Simulation summary

an individual tungsten adatom on a two-monolayer pseudomorphic zinc film on Cu(111) was studied in transition-state theory on PBEsol with r2SCAN+rVV10's prefactor (remark: not checked against measurements; the adatom is metastable, as it's lower once it enters or rearranges the surface; functionals disagree on its spin; the added element's arrangement is assumed), where its jump rate per path along the easiest diffusion direction at 25 °C equals 0.00030 s⁻¹, its jump rate per path along the easiest diffusion direction at 100 °C equals 0.54 s⁻¹, its jump rate per path along the easiest diffusion direction at 250 °C equals 2800 s⁻¹ and its jump rate per path along the easiest diffusion direction at 400 °C equals 320000 s⁻¹.